Calculated properties

Formula & Symmetry & Case & Theory & Remark & Result \\
\hline
MoP & P-6m2 & dissolved In, rich limits set by the pure elements or spontaneous vacancies, ignoring other compounds & RPBE on r²SCAN geometries & the same calculation in r2SCAN missed its lab check; this route is in doubt & equilibrium activation energy for diffusion by the Mo vacancy mechanism, relative to its most stable site (Mo-rich limit) 7.35 eV; equilibrium activation energy for diffusion by the Mo vacancy mechanism, relative to its most stable site (P-rich limit) 4.22 eV \\
MoN & Pnma & dissolved Be, rich limits set by the pure elements or spontaneous vacancies, ignoring other compounds & r²SCAN & this method missed its lab check; the perfect host can distort, which makes this less sure; this route is in doubt & equilibrium activation energy for diffusion by the Mo vacancy mechanism, relative to its most stable site (Mo-rich limit) 2.94 eV; equilibrium activation energy for diffusion by the Mo vacancy mechanism, relative to its most stable site (N-rich limit) 1.91 eV \\